Simulation summary

Ga2InP3 (C2/m, monoclinic), (100)-oriented surface, 17.9 Å thick film by DFT-HSE06 → electron affinity χ 3.87 eV
TaS2H (R3m, rhombohedral), sheet, 1 monolayer by SCAN → electron affinity χ 4.06 eV
LuYO3 (R3c, rhombohedral), (11-20)-oriented surface, 11.4 Å thick film by WC → electron affinity χ 2.05 eV
TaLa2N3O (Immm, orthorhombic), (100)-oriented surface, 9.9 Å thick film by DFT-HSE06 → electron affinity χ 1.68 eV
Ga2CdGeO6 (C2/c, monoclinic), (001)-oriented surface, 10.5 Å thick film by DFT-HSE06 → electron affinity χ 4.81 eV
AcCsTe2 (R-3m, rhombohedral), (11-20)-oriented surface, 9.7 Å thick film by MS-PBEl → electron affinity χ 2.04 eV
ZrTl4Se4 (C2/m, monoclinic), sheet, layer count 2 by DFT-HSE06 → electron affinity χ 3.11 eV
PdPbF6 (R-3m), (11-20) surface, 7.3 Å film by r2SCAN+rVV10 → electron affinity χ 6.93 eV
HgTl2Se2 (Pbam, orthorhombic), (010)-oriented surface, 5.7 Å thick film by DFT-HSE06 → electron affinity χ 3.39 eV
arsenic selenide (As2Se3) (P-3m1, trigonal), sheet, layer count 2 by HSE06+D3 → electron affinity χ 4.46 eV
Li2BrI (I-42d), (110) surface, 4.3 Å film by DFT-HSE06 → electron affinity χ 1.79 eV
La2Se3 (R-3c), (0001) surface, 9.8 Å film by DFT-r2SCAN → electron affinity χ 4.38 eV
AuSbTe (C2/c, monoclinic), (110)-oriented surface, 4.2 Å thick film by HSE12 → electron affinity χ 3.75 eV
Hg2STe (I-42d, tetragonal), (110)-oriented surface, 8.8 Å thick film by PBEsol+D3(BJ) → electron affinity χ 4.41 eV
SnPb4SeTe4 (I4mm, tetragonal), (110)-oriented surface, 6.4 Å thick film by DFT-PBEsol → electron affinity χ 3.53 eV
Ga6SbAs5 (P31m, trigonal), (10-10)-oriented surface, 6.1 Å thick film by DFT-PBEsol → electron affinity χ 4.55 eV
CsBaIrH6 (F-43m), (110) surface, 5.8 Å film by DFT-PBEsol → electron affinity χ 1.24 eV
Fr4OCl2 (I4/mmm), (100) surface, 14.5 Å film by N12 → electron affinity χ 1.49 eV
potassium calcium bromide (KCaBr3) (R-3, rhombohedral), (0001)-oriented surface, 14.3 Å thick film by TM → electron affinity χ 2.97 eV
PdBaO3 (C2/m, monoclinic), (100)-oriented surface, 9.7 Å thick film by DFT-PBEsol → electron affinity χ 2.36 eV
AlBAs2 (R3m, rhombohedral), (11-20)-oriented surface, 9.2 Å thick film by TASK → electron affinity χ 4.11 eV
Tl2HSBr (P21/m, monoclinic), (100)-oriented surface, 6.0 Å thick film by DFT-PBEsol → electron affinity χ 2.72 eV
Al4GaAs2Sb3 (I-4m2, tetragonal), (100)-oriented surface, 4.2 Å thick film by DFT-HSE06 → electron affinity χ 3.66 eV
RhNaRb2Br6 (P-3m1, trigonal), (10-10)-oriented surface, 12.7 Å thick film by vdW-DF-cx → electron affinity χ 3.33 eV